Calculated properties

gamma′-V2O5 in Pnma, temperature: 300 by DFT-HSE06 => c-axis κl at T = 300 K obtained by solving the BTE at the HSE06 level 1.07 W/mK [experiment: V2O5 (Pmmn): thermal conductivity 4.4 W/(m K) (298 K)]